Computed values

Compound & Space group & System & Theory & Remark & Result \\
\hline
Zn3Rb2F8 (021) surface & C2/m & - & r²SCAN+rVV10 & perhaps lowered by a distortion & surface energy σ 0.42 J m⁻² \\
Fe2GeO5 & P-1 & - & hybrid DFT (HSE06) & - & theoretical minimum vertical gap between the valence and conduction bands 3.25 eV; theoretical band gap with SOC 2.95 eV \\
Cd(C4H3O2N2)Cl·H2O & P21/c & - & r²SCAN+rVV10 & - & shear modulus μ 12 GPa; Young modulus 31 GPa \\
Mg2ZnS3 & Cmc21 & neutral Zn vacancy & DFT (r2SCAN) & - & vacancy-induced change in total magnetic moment 0.00 Bohr magnetons \\